DFT results

- the reaction ScCp2Cl* + Si* → ScCp2* + SiCl* on Sc/Si-terminated ScSi(010) (axes c < a < b): r2SCAN+rVV10//rev-vdW-DF2 (remark: the same calculation in rev-vdW-DF2 missed its lab check; no saddle, and the path may rise further) E_max(proposed path) − ΣE(separately adsorbed reactants) 2.76 eV
- the reactant complex of the gas-phase abstraction Zn(C2H5)2 + O → Zn(C2H4)(C2H5) + OH, triplet: PBE0-D3(BJ)//ωB97X-D3(BJ) (remark: not checked against measurements) enthalpy change from the free reactants at 298 K -121.8 kJ mol⁻¹
- pristine Rh(111), band of the symmetric Rh-N stretch of NH2 bonded to two Rh (2 modes per cell) at the reacting site after the step N2H4 → NH2* + NH2* (N2H4 dissociates at its N-N bond), cell area 1.0 nm²: r2SCAN+rVV10 (remark: the product may have lower forms) average length of the bonds undergoing the stretching vibration 2.059 Å, Cartesian IFC between the bonded atoms in the bond direction 7.7 eV/Å²
- the reaction Si2H6* → 2 SiH3* on Ru(10-15) precovered with 8.9 O per nm², 1.35 nm² cell: harmonic transition-state theory on RPBE//rev-vdW-DF2 (remark: it may split as it lands; the layer rearranges into a higher form than its reference, and a lower one may exist; the search may have missed a lower arrangement of the layer) lg(k_fwd/s⁻¹) at 200 °C 7.5, lg(k_fwd/s⁻¹) at 300 °C 8.4, lg(k_fwd/s⁻¹) at 400 °C 9.1
- C-centred dangling bond with Si₃ back-bonds near the nitrogen-incorporated SiO2/4H-SiC polar-face interfaces, 0.9 Å into the 4H-SiC from interface 2, the C face, (000-1), of 4H-SiC against nitrided SiO2, total charge 0, reaction: C-H + H′2 → C-H′ + HH′: DFT-r2SCAN (remark: one path at one site in one model; only H's modes are counted; the same calculation in HSE06 missed its lab check) zero-point energy correction to the forward activation energy, with hydrogen -0.146 eV, forward-barrier shift from zero-point motion with deuterium -0.103 eV, ΔZPE of the reverse barrier with hydrogen -0.145 eV, zero-point shift of the backward barrier, ²H -0.103 eV, zero-point energy correction to the reaction energy, with hydrogen 0.000 eV, difference in zero-point energy between products and reactants, with deuterium 0.000 eV
- hafnium zirconate (space group Pc, #7), Ta incorporated on the Hf sublattice, net magnetization 0 μB (q = -3), 1 μB (q = -4): DFT-HSE06 (remark: the host also self-traps holes; such energies were too low in their lab check) photon energy of vertical emission on hole capture at charge -4, if radiative 4.28 eV
- monoclinic hafnium dioxide (space group P2_1/c, #14), defect pair of La incorporated on the Hf sublattice and S incorporated on the O sublattice, charge 0, spin 1/2, on the O site with 3 Hf at a mean 2.08 Å, about C1 symmetry, nucleus: O with 3 Hf at 2.10 to 2.15 Å, 2.55 Å from the atom with the most spin: r2SCAN on HSE06 geometries (remark: this charge is never the stable one; the sign means little, as η is near 1) ¹⁷O nuclear quadrupole coupling e²Qq/h 1.31 MHz
- a-In–Ga–Zn–O with cation ratio In:Ga:Zn = 10:1:1, In atom (bonded to 6 O; 3.44 Å from the defect) at an O vacancy holding one H (charge -1; as H on metal; the missing O was bonded to 3 In and 1 Zn; nearest metals In at 2.1 Å, In at 2.1 Å, Zn at 2.2 Å, In at 2.6 Å and Zn at 3.7 Å): HSE06 on r2SCAN geometries (remark: such values missed their lab check, which had only other elements; a learned potential made the glass; it may ionize in a larger cell; metals trap two of the electrons, and in HSE06 such forms are almost never as stable as charge +1) QCC C_Q for In-115 163 MHz